Computed values

CaIrO3-type Ga2O3 [Cmcm] by MACE-MPA-0+D3(BJ) (machine-learned potential) → E − E(C2/m) 238.5 meV atom⁻¹
BiI [Fm-3m] by optB88-vdW (remark: doubtful: it includes the strain energy of another functional's geometry) → E − E(C2/m) 535.2 meV atom⁻¹
ordered Hf0.5Zr0.5O2 [I4_1/a] by MACE-MPA-0+D3(BJ) (machine-learned potential) → E − E(C2/m) -24.33 meV atom⁻¹
ordered Zr0.5Ti0.5N [P4/mmm] by PBEsol (remark: doubtful: it includes the strain energy of another functional's geometry) → E − E(C2/m) 26.59 meV atom⁻¹
Bi [Im-3m] by MACE-MPA-0 (machine-learned potential) (remark: doubtful) → E − E(C2/m) 104.7 meV atom⁻¹
SnIn [R-3m] by MACE-MPA-0 (machine-learned potential) → E − E(C2/m) 0.00 meV atom⁻¹
LuInO3 [Pnma] by PBE → E − E(C2/m) 6.72 meV atom⁻¹
Ag2Mg [P6_3/mmc] by PBEsol (remark: doubtful: it includes the strain energy of another functional's geometry) → E − E(C2/m) 38.48 meV atom⁻¹
L10 FeNi by PBEsol (remark: doubtful: it includes the strain energy of another functional's geometry) → E − E(C2/m) -38.56 meV atom⁻¹
TaTe2 [P63/mmc] by LDA (remark: doubtful: it includes the strain energy of another functional's geometry) → E − E(C2/m) 49.62 meV atom⁻¹
Se [Pm-3m] by CHGNet 0.3.0 (machine-learned potential) (remark: doubtful: it includes the strain energy of another functional's geometry) → E − E(C2/m) 4.83 meV atom⁻¹
ordered Mg0.75Zn0.25O [Pm-3m] by PBE → E − E(C2/m) 0.55 meV atom⁻¹
tetradymite-type Sb2SeTe2 by PBE+D3(BJ) → E − E(C2/m) -50.59 meV atom⁻¹
post-perovskite MgGeO3 [Cmcm] by PBEsol → E − E(C2/m) 9.22 meV atom⁻¹
MoTi [Pm-3m] by LAK (remark: doubtful: it includes the strain energy of another functional's geometry) → E − E(C2/m) -64.78 meV atom⁻¹
monoclinic HfO2 [P21/c] by r2SCAN → E − E(C2/m) -81.02 meV atom⁻¹